- periodic stack of TiO2 and GeO2 (001) layers sharing one rutile lattice, 5 and 1 cation planes in turn, stress-free, space group C2/m: HSE06 on r2SCAN+rVV10 geometries (remark: not checked against measurements) computed band gap 3.38 eV
- CCHCH(C)O* dissociation into CCHO* and CHC* on Ir(211): rev-vdW-DF2 (remark: this method missed its lab check) activation barrier from the adsorbed reactant 0.63 eV
- the gas-phase ligand exchange Rh(CH2CHCH2)3 + AlH3 → RhH(CH2CHCH2)2 + AlH2(CH2CHCH2): transition-state theory with Eckart tunneling on PW6B95-D3(BJ)//ωB97X-D3(BJ) (remark: not checked against measurements; one step's saddle wasn't found in DFT; overstated, as the saddle lies below the reactants; the pair may be trapped as a complex) log10 of the rate constant in cm³ molecule⁻¹ s⁻¹ (100 °C, high-pressure limit) -11.8, log10 of the rate constant in cm³ molecule⁻¹ s⁻¹ (200 °C, high-pressure limit) -12.2, log10 of the rate constant in cm³ molecule⁻¹ s⁻¹ (300 °C, high-pressure limit) -12.5, log10 of the rate constant in cm³ molecule⁻¹ s⁻¹ (400 °C, high-pressure limit) -12.7
- orthorhombic titanium disilicide (No. 70), vacancy-mediated tungsten diffusion, on Ti's site, paired with a vacancy of Ti, axes a < b < c, rich limits set by the pure elements or spontaneous vacancies, ignoring other compounds: r²SCAN (remark: this method missed its lab check; diffusion in real samples may be far faster) activation energy of diffusion with equilibrium vacancies (Ti-rich) 9.62 eV, activation energy of diffusion with equilibrium vacancies (Si-rich) 8.03 eV
- hexagonal Hf3Al3C5 (No. 194), r2SCAN structure: r2SCAN+SOC mean Fermi velocity 8.86 ×10⁵ m/s
- zinc-blende InP (F-43m), Rh on In's site: G0W0@r2SCAN + r2SCAN+rVV10 relaxation energies (remark: less sure for a partly filled d or f shell; not converged with the cell's size; not checked against measurements) transition level above valence band (+1/0) 0.77 eV, transition level above valence band (0/-1) 0.99 eV; vs measured: InP (F-43m): defect level above the valence band = 0.73 eV (for Rh, single acceptor, substitutional on cation site, hole trap, approximate, deep level transient spectroscopy)
- amorphous InGaZnO4 cooled from the melt at 270 K/ps, O atom (bonded to 2 In and 2 Zn; 3.74 Å from the defect) at interstitial H (charge -1; as a hydroxyl; nearest metals Ga at 2.5 Å, Zn at 2.6 Å, Zn at 2.7 Å, In at 2.7 Å and Zn at 2.8 Å): r²SCAN (remark: not checked against measurements; a learned potential made the glass; it may ionize in a larger cell; metals trap two of the electrons, and in HSE06 such forms are almost never as stable as charge +1; includes a lasting rearrangement of the glass; without the cell's charged background, about 0.2 eV higher per unit of positive charge; with the core hole its sign may differ) initial-state O 1s binding-energy shift (relative to its element's mean in the defect-free film) -0.08 eV, initial-state O 1s binding-energy shift (relative to the same atom without the defect) 0.37 eV
- amorphous Al2O3 with 7.2 OH/nm², reaction O-H* + SiH4 → O-SiH3* + H2, 1.11 nm² cell: r2SCAN+rVV10 (remark: this method missed its lab check on barriers; a higher saddle may lie on the way; an unconfirmed saddle; one patch of a glass that a learned potential made; other bonds change too; the slab has a lower form) transition-state energy (relative to the separated reactants) 0.34 eV